Computed values

SCAN predicts that N at the O position (next to 3 In and 1 Zn) in InGaZnO<sub>4</sub> (R3m) (dopant: N, 25%) has a net spin magnetic moment per cell of 1 Bohr magnetons and a maximum local spin moment of 0.681 Bohr magnetons.
PBE+D3 predicts that a neutral Se-on-Ga antisite (site 2 of 2) in gamma-GaSe (R3m) (28-atom cell) has a net spin magnetic moment per cell of 0.998 Bohr magnetons and a maximum local spin moment of 0.245 Bohr magnetons.